DFT results

Compound	Symmetry	Case	Functional	Remark	Result
hafnium zirconium tungsten nitride (Hf₂ZrW₃N₆)	P-6	neutral V_W (6-fold site), 36-atom cell	DFT-PBE	-	electronic DOS in a window of about ±0.4 eV centered on the Fermi energy 0.173 states/eV per atom
AsLiSe₂(010)	Cc	8.1 Å film	PET-OMAD-S (machine-learned potential)	-	surface energy per unit area 0.25 J/m^2
perovskite F₃KNi	Pm-3m	Ba_K, 25% Ba	AM05+U	doubtful: the cells may be in different spin or electronic states, so their differences needn't come from the stated change	total spin moment ms of the cell 7 Bohr magnetons
cadmium mercury beryllium sulfide (CdHgBe₂S₄)	P3m1	-	DFT-r2SCAN	-	volume per atom 19.7 A^3/atom
BaCP₂(10-10)	R-3m	9.0 Å film	DFT-PBEsol	-	mean nearest-neighbour (NN) spacing 1.960 Å; slab thickness between the outermost nuclei 8.403 Å; minimum nearest-neighbour distance 1.630 Å
ScAuGa intermetallic	P6₃mc	-	DFT-PBE	-	formation energy per atom -0.73 eV per atom
GeO₆Te₂(010)	P2₁/c	6.9 Å film	DFT-PBEsol	-	electron affinity (EA) 4.07 eV
titanium vanadium molybdenum oxide (TiV₂MoO₁₀)	P4	Cl_O (next to 1 Ti), 1 in 20	DFT-PBE	doubtful	total spin moment ms of the cell 0.099 Bohr magnetons; largest atomic spin magnetic moment 0.020 Bohr magnetons
ScLiSn intermetallic	F-43m	-	DFT-PBEsol	-	electronic DOS in a window of about ±0.4 eV centered on the Fermi energy 0.235 states/eV per atom
cobalt nickel silicide (Co₃NiSi₈)	Pmmm	Ge_Si (next to 4 Co), 1 in 16	DFT-PBE	-	electronic DOS in a window of about ±0.4 eV centered on the Fermi energy 0.279 states/eV per atom
InSc2N3	P3m1	(11-20) surface, 6.9 Å film	DFT-PBE	-	ionization potential (IP) 3.71 eV
L12 Mg₃Sn(111)	-	7.7 Å film	WC	doubtful	electronic DOS in a window of about ±0.2 eV centered on the Fermi energy 0.440 states/eV per atom
ordered W₀.₅Mo₀.₅O₂	Cm	-	DFT-PBE	doubtful: it includes the strain energy of another functional's geometry	formation energy per atom -1.91 eV per atom
CuLaOSe(100)	P4/nmm	8.0 Å film	DFT-PBEsol	-	mean nearest-neighbour (NN) spacing 2.322 Å; slab thickness between the outermost nuclei 6.171 Å; minimum nearest-neighbour distance 2.245 Å
Ba2RuSnO6	Fm-3m	-	DFT-r2SCAN	doubtful	electronic DOS in a window of about ±0.4 eV centered on the Fermi energy 0.344 states/eV per atom; spin polarisation near the Fermi level -83.82 %
manganese cobalt bismuth antimonide (MnCoBi₂Sb₂)	Pm	-	DFT-PBE	-	volume per atom 23.1 A^3/atom